Computed values

GGA-PBE gives tetragonal PtCu (P4/mmm) (remark: without LO-TO splitting) a maximum zone-center phonon frequency (no LO-TO splitting) of 218 cm^-1.